First-principles data

Calculations on Ga-site Pt in rhombohedral zinc indium gallium oxide ZnInGaO4 (space group R3m) (chemically ordered cell, net defect charge -1, Pt relaxes away from the substitutional site) with DFT (r2SCAN) yield a distance from Pt to O (the 2 nearest O among the neighbors of Pt and of its starting site) of 2.02 Å, a stretching force constant between Pt and O (the 2 nearest O among the neighbors of Pt and of its starting site) of 13.3 eV/Å², a distance from Pt to O (the 3rd to 4th nearest O among the neighbors of Pt and of its starting site) of 2.04 Å, a stretching force constant between Pt and O (the 3rd to 4th nearest O among the neighbors of Pt and of its starting site) of 10.7 eV/Å², a distance from Pt to O (the 5th nearest O among the neighbors of Pt and of its starting site) of 2.61 Å and a stretching force constant between Pt and O (the 5th nearest O among the neighbors of Pt and of its starting site) of 1.3 eV/Å².